Within r2SCAN+rVV10, Sr7LaSi16 (P6/mmm) is found to have a polarised reflectance contrast ΔR at 633 nm of 50 points.
ZrIBr (Cm) was studied in HSE06 hybrid DFT, where its theoretical band gap equals 1.0 eV.
V2B2N2(BF4)F3 (P312) was studied in r2SCAN+U+rVV10, where its bulk modulus B0 equals 45 GPa.
The (0 0 1) surface plane of ZrNb13N (P4/nmm) was studied in r2SCAN meta-GGA, where its electron work function equals 3.0 eV.